We ran r²SCAN on the (010) surface plane of LaNiGe$_{2}$ [Cmcm, No. 63] (outermost layer Ge, subsurface La) and found that its surface energy γ is 1.42 J m⁻².